Simulation summary

- alpha-cristobalite silicon(IV) oxide: DFT-PBEsol lattice constant a 5.027 Å, lattice constant c 7.006 Å, density 2.254 g/cm³, mean distance to the nearest neighbour 1.620 Å, shortest distance between two atoms 1.620 Å; vs observed: a = 4.971, c = 6.918 Å (tetragonal), density 2.26 g/cm³ (cristobalite, X-ray density, phase in fly ash sintered at 1200 C, X-ray diffraction)